Computed values

bare, unpassivated (-111) surface of the monoclinic polymorph of ZrO2, surface Zr atom (bonded to 6 O, and to O of the adsorbate; 0.9 Å below the adsorbate-free surface's top heavy atom; one of 2 alike) beside intact adsorbed CoCp(CO)2, θ = 0.75 nm⁻²; HSE06 ΔSCF on r2SCAN+rVV10 geometries (remark: its lab check passed, but had no case like this; less sure, as electrons probably drifted into a level that the hole pulls down; less sure for a transition metal in a compound); Zr 3d5/2 CLS relative to the substrate component 0.03 eV